Calculated properties

## Cd4TeSe3 (P-43m)
r²SCAN+rVV10 results
G-modulus: 14 GPa
Young's modulus (Y): 39 GPa

## LiMg₄Zn₂AlO₈ (I4/mmm)
r²SCAN+rVV10 results
G-modulus: 114 GPa
Young's modulus (Y): 282 GPa

## Bi₃₁TcAs₁₆S₃₂ (Pm)
r²SCAN+rVV10 results
G-modulus: 21 GPa
Young's modulus (Y): 54 GPa

## BaCa₈Y₄Hf₁₆Cu₆Te₁₂Se (P4/mmm)
DFT (r2SCAN) results
G-modulus: 33 GPa
Young's modulus (Y): 85 GPa

## HfNb4O8 (P63/mmc)
DFT (r2SCAN) results
G-modulus: 114 GPa
Young's modulus (Y): 279 GPa

## thulium nickel phosphide TmNi₂P₂ (I4/mmm)
DFT (r2SCAN) results
G-modulus: 92 GPa
Young's modulus (Y): 232 GPa

## Ta-Mn-Ir compound TaMnIr₂ (P4/mmm)
DFT (r2SCAN) results
G-modulus: 95 GPa
Young's modulus (Y): 247 GPa

## zirconium tantalum carbide Zr₃TaC₄ (Pm-3m)
DFT (r2SCAN) results
G-modulus: 197 GPa
Young's modulus (Y): 471 GPa

## Ti3Al7 (P-4m2)
DFT (r2SCAN) results
G-modulus: 89 GPa
Young's modulus (Y): 212 GPa

## Nb4Fe5Ni2Si (C2/m)
DFT (r2SCAN) results
G-modulus: 87 GPa
Young's modulus (Y): 225 GPa

## Y4Rh3Pd9 (Pm-3m)
DFT (r2SCAN) results
G-modulus: 57 GPa
Young's modulus (Y): 151 GPa

## copper hafnium tantalum oxide Cu₃HfTa₃O₁₁ (C2/c)
r²SCAN+U results
G-modulus: 47 GPa
Young's modulus (Y): 129 GPa

## hafnium germanide HfGe (P6₃/mmc)
DFT (r2SCAN) results
G-modulus: 61 GPa
Young's modulus (Y): 157 GPa

## La2TaVO6 (P21/c)
DFT (r2SCAN) results
G-modulus: 68 GPa
Young's modulus (Y): 180 GPa

## copper aluminum oxide CuAl₃O₆ (R3)
DFT (r2SCAN) results
G-modulus: 146 GPa
Young's modulus (Y): 365 GPa

## barium zirconium titanium oxide Ba₄Zr₃TiO₁₂ (Im-3m)
r²SCAN+rVV10 results
G-modulus: 103 GPa
Young's modulus (Y): 256 GPa